Computed values

When the reaction O-H* + SiH2(NEt2)2 → O-SiH(NEt2)2* + H2 (SiH2(NEt2)2 = bis(diethylamino)silane) on amorphous SiO2 with a methylated surface, used as a model of SiOCH, having 2.8 Si-CH3 and 1.4 OH per square nanometer (1.45 nm² cell, gas at 10 Pa) is calculated with transition-state theory on ωB97M-V//r²SCAN+rVV10 (remark: r2SCAN+rVV10 missed its lab check on sticking probabilities; one patch of a glass that a learned potential made; the slab may have a lower form; with estimated vibrations), the log10 of the first-order rate constant for reaction of the adsorbed species, in s⁻¹, at 250 °C is -3.1.